With DFT-PBEsol, we obtain for Sc4CoAg3 (P4/mmm, no. 123) (uniaxial strain ε = +3.6% along [001]) a N(E) within ~0.2 eV of EF of 0.888 states/eV per atom, a spin polarisation near the Fermi level of -2.19 %, a largest local magnetic moment (spin contribution) of 0.618 μ_B, a MAE (positive for easy axis) of -0.002 meV atom⁻¹, a uniaxial magnetocrystalline anisotropy constant Ku (positive for easy axis) of -0.022 MJ/m³ and an orbital moment m_orb of the most strongly magnetic element of 0.036 μ_B.
With DFT-r2SCAN, we obtain for orthorhombic WP (shear strain of +3.6% between the [001] and [100] directions) a N(E) within ~0.2 eV of EF of 0.371 states/eV per atom, an E(ε) − E(0) of 10.78 meV atom⁻¹ and a τ_shear of 6.476 GPa.
Calculations on Ge3Si4C3 (R3m, no. 160) with revTPSS (remark: doubtful) yield a N(E) within ~0.2 eV of EF of 0.146 states/eV per atom.
Calculations on Rh5Ni (Cmmm, no. 65) with DFT-PBEsol yield a N(E) within ~0.2 eV of EF of 1.683 states/eV per atom, a Hill shear modulus of 146.6 GPa, a VRH-averaged elastic modulus E of 374.8 GPa, a Voigt-Reuss-Hill Poisson ratio ν_VRH of 0.279, a longitudinal acoustic velocity (polycrystalline average) of 6.273 km/s and a shear sound speed (polycrystalline) of 3.474 km/s.
With LAK, we obtain for Zr3Ga4 (Immm, no. 71) a N(E) within ~0.2 eV of EF of 0.403 states/eV per atom.
With GW (G0W0 from PBE), we obtain for TiS (P-6m2, no. 187) a N(E) within ~0.2 eV of EF of 0.136 states/eV per atom.
With HISS, we obtain for La2Pd4Sn3Si (P-4m2, no. 115) a N(E) within ~0.2 eV of EF of 0.397 states/eV per atom.
Calculations on Y2PdMn3Ga4 (P-4m2, no. 115) with AM05 yield a N(E) within ~0.2 eV of EF of 0.744 states/eV per atom, a spin polarisation near the Fermi level of -15.36 % and a largest local magnetic moment (spin contribution) of 3.555 μ_B.